First-principles data

B2GP-PLYP-D3(BJ)//ωB97X-D3(BJ) gives the gas-phase dissociative electron attachment e⁻ + Hf(OMe)3(SMe) → Hf(OMe)2(SMe)⁻ + OCH3 (remark: not checked against measurements) a 0 K thermochemical limit for the reaction of 4.80 eV.

PBE0-D3(BJ)/SMD//B3LYP-D4 gives aqueous-phase Y–O bond scission by HF + H₃O⁺ in the Y₂O₃ model cluster YCl₂(H₂O)-OY(OH)₂(H₂O) (3 further explicit waters, etchant at 1 mol/L, its parts already together, a path on which the metal first binds the new group) (remark: this method missed its lab check; the metal has fewer neighbors than in many solids, so may react far more easily than its film; the metal may hold too few waters; ωB97M-V's barriers on metals are below measured ones; forms with a further bridge, which can be much lower, were left out) a Δ‡G at 25 °C (greatest increase from the reactants or any preceding local minimum) of 48.8 kJ mol⁻¹ and a per-bond log10 TST rate (rate in s⁻¹) for 1 M preassociated etchant at T = 25 °C of 4.2.

ωB97M-V without VV10//ωB97X-D3(BJ) gives gaseous GeI3 (name: triiodogermyl radical) a magnitude of the dipole moment of 0.57 D.

r2SCAN+rVV10 gives a Ge dangling bond (backed by three Ge) near the interface of SiO2 on Ge(001) (0.7 Å into the Ge from interface 1, total charge 0, reaction: Ge• + H2O → Ge-OH + H) (remark: one path at one site in one model; a route with other bond changes is lower; the released atom ends up bonded, not free; an end point may not be fully relaxed; more than one step, with one saddle converged; not checked against measurements) an energy of the transition state with respect to the neutral dangling bond plus free H₂O of 1.48 eV.